Simulation summary

WMoN2 in P63/mmc, +1.5% isotropic strain within the (0001) plane
functional: PBEsol
N(E) within ~0.2 eV of E_F: 0.359 states/eV per atom
E_strained − E_unstrained: 10.18 meV per atom
average in-plane normal stress (+ tensile, − compressive): 10.92 GPa

Sn2Si3CGe4 in R3m
functional: PET-MAD-S 1.6 (machine-learned potential)
stiffness matrix element C44: 32.07 GPa
Poisson's ratio (Voigt–Reuss–Hill average): 0.308
empirically estimated Vickers hardness: 4.724 GPa
v_L (polycrystal): 4.863 km/s
polycrystalline transverse sound velocity: 2.563 km/s
Θ_D (elastic): 305.6 K